{"formula": "Ba2PtNpO6", "sg": "No. 12", "xc": "r²SCAN+U", "sizes of spin moments (with spin-orbit coupling, Np) [μB]": 0.94}
{"formula": "K2AcPuSe4", "sg": "P2/m", "xc": "r²SCAN+rVV10", "sizes of spin moments (with spin-orbit coupling, Pu) [μB]": 4.67, "net spin moment (with spin-orbit coupling) [μB per formula unit]": 4.85}
{"formula": "AmMo(PO4)2", "sg": "No. 12", "xc": "r²SCAN+U", "sizes of spin moments (with spin-orbit coupling, Am) [μB]": 5.36, "sizes of spin moments (with spin-orbit coupling, Mo) [μB]": 1.73}
{"formula": "LiGdW2O8", "sg": "No. 2", "xc": "r²SCAN", "sizes of spin moments (with spin-orbit coupling, Gd) [μB]": 6.86, "net spin moment (with spin-orbit coupling) [μB per formula unit]": 6.97}